| crystal | symmetry | case | theory | remark | theoretical band gap Eg [eV] | experimental value |
|---|---|---|---|---|---|---|
| rhombohedral Fe-Co compound FeCo | No. 166 | - | TPSS | - | 0.00 | FeCo (phase not stated): band gap 0 eV (metallic, no gap) |
| VMnAg5 | Cm | +2.25% shear strain between [010] and [001] | DFT-PBEsol | not the ground state | 0.00 | - |
| orthorhombic Ba2SnPbO6 (barium tin lead oxide) | No. 65 | at the lattice parameters of Ba2SnTiO6 | DFT-PBEsol | doubtful: the gap is so narrow that the bands may be crossed or inverted | 0.07 | - |
| rhombohedral PdCoOSe | No. 160 | - | DFT (LDA) | - | 0.00 | - |
| orthorhombic HZO | No. 59 | - | HSE06@PBE | - | 6.24 | - |
| RbScHf2O6 | Amm2 | - | GLLB-SC | - | 6.39 | - |
| L21 Co2NiGe | - | - | DFT-r2SCAN | - | 0.00 | - |
| monoclinic LuGa2AlO6 (lutetium gallium aluminum oxide) | No. 8 | (001) biaxial strain, ε = -3% | HSE06@PBE | - | 4.89 | - |
| Hf3ZrSSe7 | - | 2D form | DFT-PBEsol | - | 0.38 | - |
| Ba3Zr2O7 | I4/mmm | on the lattice of Sr3Zr2O7 | r²SCAN+rVV10 | - | 3.68 | - |
| rhombohedral Mn2CoNiSb2 (manganese cobalt nickel antimonide) | No. 160 | (11-20) biaxial strain, ε = -0.8% | DFT-PBE | - | 0.00 | - |
| tetragonal Ge9Si | No. 119 | (001) biaxial strain, ε = -1.2% | DFT-HSE06 | doubtful: the k-mesh, or the interpolation on it, may be too coarse | 1.00 | - |
| orthorhombic HgPNI2 | No. 38 | P = 2 GPa | HSE06@PBE | - | 1.61 | - |
| NaLaZr2O6 | Cm | - | GW (G0W0@PBEsol) | - | 5.28 | - |
| trigonal ScAlAs2 (scandium aluminum arsenide) | No. 156 | - | GW (G0W0@PBE) | - | 2.30 | - |
| pyrite-type PtSb2 | Pa-3 | - | vdW-DF2 | - | 0.00 | band gap 0.11 eV (single crystal, thermal gap, from intrinsic region 120-300 K, resistivity vs temperature) |